α-quartz silica (space group P3₂21), hydrogen in an interstitial position next to a native oxygen interstitial, charge -1, C1 symmetry, atom: the defect's O, with 2 Si as neighbours by r²SCAN -> Einstein wavenumber ν̃_E in the stiffest direction with the remaining atoms held fixed 962 1/cm, Einstein-oscillator wavenumber ν̃_E for one atom vibrating along its second-stiffest axis in an otherwise rigid lattice 528 1/cm, lowest principal Einstein frequency of the atom with the rest of the lattice held fixed 350 1/cm
4H-SiC (space group P63mc), C on Si's site next to F on C's site, 4H polytype, charge +3, Cs symmetry, atom: the defect's F, with 3 Si as neighbours by r²SCAN -> Einstein wavenumber ν̃_E in the stiffest direction with the remaining atoms held fixed 307 1/cm, Einstein-oscillator wavenumber ν̃_E for one atom vibrating along its second-stiffest axis in an otherwise rigid lattice 243 1/cm, lowest principal Einstein frequency of the atom with the rest of the lattice held fixed 231 1/cm
silicon, boron at a substitutional site next to oxygen in an interstitial position, charge -1, C1 but nearly Cs symmetry, atom: the defect's O, with 2 Si as neighbours by r²SCAN -> Einstein wavenumber ν̃_E in the stiffest direction with the remaining atoms held fixed 1040 1/cm, Einstein-oscillator wavenumber ν̃_E for one atom vibrating along its second-stiffest axis in an otherwise rigid lattice 155 1/cm, lowest principal Einstein frequency of the atom with the rest of the lattice held fixed 125 1/cm